First-principles data

a-SiO₂ (4.1 OH/nm²), tetrakis(dimethylamido)hafnium adsorbed on a full inhibitor layer of trimethoxy(phenyl)silane (bound by SiPh(OMe)3 + H* → SiC8H11O2* + CH4O; 2.1 per nm²), 1.45 nm² supercell
functional: optB88-vdW//r²SCAN+rVV10
remark: not checked against measurements; one patch of a glass that a learned potential made; the slab has a lower form
molecular adsorption energy (negative if bound): -1.14 eV